{"formula": "VNiPd14", "sg": "P4/mmm", "xc": "r2SCAN meta-GGA", "mean atomic volume [Å³/atom]": 14.6}
{"formula": "WMoCo", "sg": "Fddd", "xc": "r2SCAN meta-GGA", "mean atomic volume [Å³/atom]": 13.9}
{"formula": "K3Cr2VSe6", "sg": "C2/m", "xc": "r2SCAN meta-GGA", "mean atomic volume [Å³/atom]": 23.7}
{"formula": "MnRhZn6", "sg": "Fm-3m", "xc": "r2SCAN meta-GGA", "mean atomic volume [Å³/atom]": 13.6}
{"formula": "Ti5Bi2", "sg": "C2/m", "xc": "r2SCAN meta-GGA", "mean atomic volume [Å³/atom]": 19.1}
{"formula": "strontium hafnium sulfide (SrHfS3)", "sg": "P2_1/m", "xc": "r2SCAN meta-GGA", "mean atomic volume [Å³/atom]": 24.0}
{"formula": "BaCu2Sb2", "sg": "I4/mmm", "xc": "r2SCAN meta-GGA", "mean atomic volume [Å³/atom]": 24.2}
{"formula": "Cs3NdPm2Te6", "sg": "C2/m", "xc": "r2SCAN+rVV10", "mean atomic volume [Å³/atom]": 40.8}